When the gas-phase reaction SnCl3(NHtBu) → SnCl3(NH2) + Me2C=CH2 is calculated with r2SCAN-D4//PBE0-D3(BJ) (remark: not checked against measurements), the ΔH‡ (298 K), one step is 235.9 kJ mol⁻¹.
When the gas-phase reaction Zr(NHiPr)(NMe2)3 → Zr(NH2)(NMe2)3 + propene is calculated with ωB97M(2)//PBE0-D3(BJ) (remark: not checked against measurements), the ΔH‡ (298 K), one step is 281.9 kJ mol⁻¹.
When the gas-phase reaction Ti(NHEt)(NMe2)3 → Ti(NH2)(NMe2)3 + C2H4 is calculated with ωB97M(2)//PBE0-D3(BJ) (remark: not checked against measurements), the ΔH‡ (298 K), one step is 271.2 kJ mol⁻¹.
We ran r2SCAN-D4//ωB97M-V on the gas-phase reaction AlH2F → AlF + H2 (remark: the same calculation in ωB97M-V missed its lab check on main-group barriers; the program warned about an electronic state) and found that its enthalpy of activation at 298 K for a single step is 315.6 kJ mol⁻¹.
When the gas-phase reaction W((CH3)3CN)2(N(CH3)2)2 → W((CH3)3CN)2(CH3NCH2) + HN(CH3)2 is calculated with optB88-vdW//PBE0-D3(BJ) (remark: the same calculation in ωB97M-V missed its lab check on main-group barriers; the saddle lies below the separated products), the enthalpy of activation at 298 K for a single step is 175.9 kJ mol⁻¹.
When the gas-phase reaction As(OEt)3 → AsH(OEt)2 + MeCHO is calculated with ωB97M(2)//PBE0-D3(BJ) (remark: not checked against measurements), the ΔH‡ (298 K), one step is 213.0 kJ mol⁻¹.
We ran ωB97M-V//PBE0-D3(BJ) on the gas-phase reaction Ir(EtCp)(C2H4)2 + NH3 → Ir(NH2)(C2H4)2 + EtCpH (remark: not checked against measurements; the saddle lies below the separated products; the barrier from the reactants' complex may be much higher) and found that its enthalpy of activation at 298 K (one step, relative to separated reactants) is 171.6 kJ mol⁻¹, its ΔG^‡ at 298 K, 1 bar for one step, referenced to isolated reactants is 221 kJ mol⁻¹, its ΔG^‡ at 500 K, 1 bar for one step, referenced to isolated reactants is 255 kJ mol⁻¹ and its ΔG^‡ at 700 K, 1 bar for one step, referenced to isolated reactants is 289 kJ mol⁻¹.
We ran r2SCAN-D4//ωB97X-D3(BJ) on the homogeneous gas-phase silylation step GaF₃ + SiH₄ → Ga(SiH₃)F₂ + HF (remark: not checked against measurements) and found that its activation enthalpy ΔH‡ at 298 K for the singlet pathway from isolated reactants is 87.3 kJ mol⁻¹.
We ran ωB97M(2)//PBE0-D3(BJ) on the gas-phase reaction Si(NMe2)3(NiPr2) → SiH(NMe2)3 + iPrN=CMe2 (remark: not checked against measurements) and found that its ΔH‡ (298 K), one step is 309.2 kJ mol⁻¹.
When the gas-phase reaction SnMe3(tBu) → SnHMe3 + Me2C=CH2 is calculated with CCSD(T)//PBE0-D3(BJ) (remark: not checked against measurements), the ΔH‡ (298 K), one step is 334.9 kJ mol⁻¹.
We ran r2SCAN+rVV10//PBE0-D3(BJ) on the gas-phase reaction Ru(C2H5)Cp(CO)2 → RuHCp(CO)2 + C2H4 (remark: the same calculation in ωB97M-V missed its lab check on main-group barriers; a bond opens before this saddle, over an unknown barrier) and found that its enthalpy of activation at 298 K for a single step is 195.1 kJ mol⁻¹.
When the exchange reaction NbF₅(g) + SiH₂Cl₂(g) → NbClF₄(g) + SiH₂ClF(g) is calculated with PW6B95-D3(BJ)//ωB97X-D3(BJ) (remark: not checked against measurements), the activation enthalpy ΔH‡ at 298 K for the singlet pathway from isolated reactants is 37.7 kJ mol⁻¹.
When the gas-phase reaction IrHBr2 → IrBr + HBr is calculated with PBE0-D3(BJ) (remark: not checked against measurements; the saddle lies below the separated products), the ΔH‡ (298 K), one step is 155.0 kJ mol⁻¹ and the Δ‡S (one step, 298 K, 1 bar) is 6 J/(mol K).
When the gas-phase reaction Hf(CH3O)(MeCp)2(CH3) + HOSiH2OSiH2OH → Hf(OSiH2OSiH2OH)(CH3O)(MeCp)2 + CH4 (second reactant: a molecular model of a pair of neighbouring silanols; surface modeled: silica) is calculated with PW6B95-D3(BJ)//ωB97X-D3(BJ) (remark: not checked against measurements; a proton relay through the neighboring OH wasn't searched, and can be far lower), the activation enthalpy ΔH‡ at 298 K for the singlet pathway from isolated reactants is -1.4 kJ mol⁻¹.
When the gas-phase reaction B(OtBu)3 + H2O → B(OH)(OtBu)2 + tBuOH is calculated with PBE0-D3(BJ) (remark: not checked against measurements; the barrier from the reactants' complex may be much higher), the enthalpy of activation at 298 K (one step, relative to separated reactants) is 88.8 kJ mol⁻¹ and the entropy change from separated reactants to the transition state of one step (298 K, 1 bar) is -156 J/(mol K).
When the exchange reaction WF₆(g) + SiH₂I₂(g) → WF₅I(g) + SiH₂FI(g) is calculated with PW6B95-D3(BJ)//ωB97X-D3(BJ) (remark: not checked against measurements), the activation enthalpy ΔH‡ at 298 K for the singlet pathway from isolated reactants is 110.1 kJ mol⁻¹.
When the protolytic ligand substitution of TaCl₅(g) with HN(CH₃)₂(g) that produces Ta(N(CH₃)₂)Cl₄(g) and releases HCl(g) is calculated with CCSD(T)//ωB97X-D3(BJ) (remark: the same calculation in ωB97M-V missed its lab check on activation energies; its basis overbinds saddles with such heavy atoms, so the barrier is probably too low), the activation enthalpy ΔH‡ at 298 K for the singlet pathway from isolated reactants is 23.8 kJ mol⁻¹.
When the gas-phase reaction BH2(iBu) → BH3 + Me2C=CH2 is calculated with ωB97M-V (remark: this method missed its lab check; the saddle lies below the separated products), the ΔH‡ (298 K), one step is 59.5 kJ mol⁻¹, the one-step activation free energy at 298 K and 1 bar is 66 kJ mol⁻¹, the one-step activation free energy at 500 K and 1 bar is 70 kJ mol⁻¹, the one-step activation free energy at 700 K and 1 bar is 75 kJ mol⁻¹ and the Δ‡S (one step, 298 K, 1 bar) is -22 J/(mol K).
We ran r2SCAN-D4//PBE0-D3(BJ) on the gas-phase reaction Li(Me-amd) + H2O → Li(OH) + HMe-amd (Me-amd: N,N'-dimethylacetamidinato) (remark: not checked against measurements; the saddle lies below the separated products; the reactants first form a complex; the barrier from the reactants' complex may be much higher) and found that its enthalpy of activation at 298 K (one step, relative to separated reactants) is -73.7 kJ mol⁻¹.
When the gas-phase ligand exchange RuOF4 + Al(CH3)3 → RuO(CH3)F3 + Al(CH3)2F is calculated with PW6B95-D3(BJ)//ωB97X-D3(BJ) (ωB97X-V for some structures) (remark: not checked against measurements), the activation enthalpy ΔH‡ at 298 K for the singlet pathway from isolated reactants is -39.1 kJ mol⁻¹.
We ran ωB97M(2)//PBE0-D3(BJ) on the gas-phase reaction InH2(OiPr) → InH + iPrOH (remark: not checked against measurements) and found that its ΔH‡ (298 K), one step is 185.0 kJ mol⁻¹.
We ran r2SCAN-D4//PBE0-D3(BJ) on the gas-phase reaction SiH2(NHtBu)2 → SiH2(NH2)(NHtBu) + Me2C=CH2 (remark: not checked against measurements) and found that its ΔH‡ (298 K), one step is 289.2 kJ mol⁻¹.
We ran PBE0-D3(BJ)//ωB97X-D3(BJ) on the gas-phase ligand exchange MoOCl4 + SiH3N(CH3)2 → MoO(N(CH3)2)Cl3 + SiH3Cl (remark: not checked against measurements) and found that its activation enthalpy ΔH‡ at 298 K for the singlet pathway from isolated reactants is 15.6 kJ mol⁻¹.
When the gas-phase reaction Ru(EtCp)2 + Si(NH2)4 → Ru(NHSi(NH2)3)(EtCp) + EtCpH (second reactant: a molecular model of an amino group; surface modeled: silicon nitride; EtCpH: 1-ethylcyclopentadiene) is calculated with ωB97M-V//ωB97X-D3(BJ) (remark: not checked against measurements; the saddle lies below the separated products; another of the model's groups binds in the highest saddle, which may lie too low), the activation enthalpy ΔH‡ at 298 K for the singlet pathway from isolated reactants is 195.0 kJ mol⁻¹.
We ran CCSD(T)//PBE0-D3(BJ) on the gas-phase reaction Sb(NEtMe)3 → SbH(NEtMe)2 + MeN=CHMe (remark: not checked against measurements) and found that its ΔH‡ (298 K), one step is 242.4 kJ mol⁻¹.
When the gas-phase reaction Ge(nBu)Cl3 → GeHCl3 + C4H8 (C4H8: 1-butene) is calculated with ωB97M(2)//PBE0-D3(BJ) (remark: not checked against measurements), the ΔH‡ (298 K), one step is 330.4 kJ mol⁻¹.
We ran CCSD(T)//PBE0-D3(BJ) on the gas-phase reaction Sn(tBu)(NMe2)3 + H2O → Sn(NMe2)3(OH) + isobutane (remark: not checked against measurements; the barrier from the reactants' complex may be much higher) and found that its enthalpy of activation at 298 K (one step, relative to separated reactants) is 158.5 kJ mol⁻¹.
When the gas-phase reaction SiH3(OtBu) → SiH3(OH) + Me2C=CH2 is calculated with ωB97M-V//PBE0-D3(BJ) (remark: not checked against measurements), the ΔH‡ (298 K), one step is 231.4 kJ mol⁻¹, the one-step activation free energy at 298 K and 1 bar is 227 kJ mol⁻¹, the one-step activation free energy at 500 K and 1 bar is 226 kJ mol⁻¹ and the one-step activation free energy at 700 K and 1 bar is 225 kJ mol⁻¹.
When the gas-phase reaction Ti(tBu)(NMe2)3 → TiH(NMe2)3 + Me2C=CH2 is calculated with PBE0-D3(BJ) (remark: not checked against measurements), the ΔH‡ (298 K), one step is 150.9 kJ mol⁻¹ and the Δ‡S (one step, 298 K, 1 bar) is -4 J/(mol K).
When the gas-phase reaction AsH2(NHtBu) → AsH + tBuNH2 is calculated with PBE0-D3(BJ) (remark: not checked against measurements; the products need a change of spin), the ΔH‡ (298 K), one step is 175.8 kJ mol⁻¹ and the Δ‡S (one step, 298 K, 1 bar) is 1 J/(mol K).
When the gas-phase reaction Ge(OEt)4 + H2S → Ge(OEt)3(SH) + EtOH is calculated with r2SCAN-D4//PBE0-D3(BJ) (remark: not checked against measurements; the barrier from the reactants' complex may be much higher), the enthalpy of activation at 298 K (one step, relative to separated reactants) is 53.3 kJ mol⁻¹.
When the gas-phase reaction Ir(hfac)(chd) + H2 → IrH(chd) + Hhfac (chd: 1,3-cyclohexadiene, hfac: hexafluoroacetylacetonato) is calculated with ωB97M(2)//PBE0-D3(BJ) (remark: not checked against measurements; the saddle lies below the separated products; oxidative addition wasn't searched), the enthalpy of activation at 298 K (one step, relative to separated reactants) is 104.3 kJ mol⁻¹.